Simulation summary

According to OFR2, ScZr2As [Cmcm] has a formation energy per atom of -0.76 eV/atom.
According to GGA-PBEsol, CdNbO3 [R-3, No. 148] has a formation energy per atom of -2.05 eV/atom.
According to HSE, Mg2Cd4Se4TeS [Cm, No. 8] (remark: doubtful: it includes the strain energy of another functional's geometry) has a formation energy per atom of -0.93 eV/atom.
At the PBEsol+D3(BJ) level, Au3Cu2 [P-3m1] shows a formation energy per atom of 0.11 eV/atom.
According to r²SCAN, PbZn4S5 [I4/mmm, No. 139] has a formation energy per atom of -0.54 eV/atom.
According to PET-MAD-S 1.6 (machine-learned potential), NaGeP [P63mc, No. 186] has a formation energy per atom of -0.37 eV/atom.
According to PET-OMat-S (machine-learned potential), Ge3ZnS3Se [R3m, No. 160] (remark: doubtful: it relaxed to a cell whose proportions differ from the given one's by over 8%) has a formation energy per atom of -0.30 eV/atom.
According to RPA@r2SCAN, MoB3 [R-3m, No. 166] has a formation energy per atom of -0.27 eV/atom.
According to HSE, NbW2MoS8 [P3m1, No. 156] (remark: doubtful: it includes the strain energy of another functional's geometry) has a formation energy per atom of -0.95 eV/atom.
At the PET-MAD-S 1.6 (machine-learned potential) level, Hg2AgSb [Amm2, No. 38] (remark: doubtful) shows a formation energy per atom of 0.12 eV/atom.
According to LDA, CuCoF4 [Immm, No. 71] (remark: doubtful: it includes the strain energy of another functional's geometry) has a formation energy per atom of -1.79 eV/atom.
At the RPA@r2SCAN level, SrCaTi2N4 [P4mm, No. 99] shows a formation energy per atom of -1.44 eV/atom.